| Formula | Symmetry | Theory | Calculated direct band gap [eV] |
|---|---|---|---|
| NaLiCl2 | P4/mmm | r2SCAN | 6.178 |
| ordered Ga0.5Al0.5N | Pmn21, orthorhombic | r2SCAN | 3.370 |